Compound & Symmetry & Case & Functional & Mean atomic volume [Å3/atom] \\
\hline
SrYZn$_{2}$Ga$_{2}$ & P-3m1 & - & HSE06 & 22.8 \\
AgAl$_{7}$ & P4/mmm & - & r²SCAN & 16.1 \\
Ca2BeN2 & I4/mmm & - & PET-MAD-S 1.6 (machine-learned potential) & 14.5 \\
CdHgSeTe & Pm & uniaxial strain ∥ [001]: -1.6% & MACE-MPA-0 (machine-learned potential) & 33.5 \\
Hf$_{3}$ZnCd$_{2}$Ga$_{6}$ & C2/m & - & HSE06 & 17.6 \\
Cs$_{2}$PbCl$_{2}$At$_{2}$ & I4/mmm & uniaxial strain ∥ [110]: +1% & PET-MAD-S 1.6 (machine-learned potential) & 46.0 \\
SrCuAg & P-6m2 & - & PET-OMat-S (machine-learned potential) & 24.8 \\
NaKPdC$_{2}$ & P3m1 & - & MACE-MPA-0 (machine-learned potential) & 21.8 \\
Pt4SiP & R-3m & - & HSE06 & 15.3 \\
Li$_{7}$TaO$_{6}$ & R3 & - & MACE-MPA-0+D3(BJ) (machine-learned potential) & 9.2 \\
Mo$_{2}$S$_{2}$SeTe & P3m1 & - & r²SCAN+rVV10 & 20.3 \\
HfPt2Au & I4/mmm & +1% biaxial strain in the (001) plane & PBEsol & 16.5 \\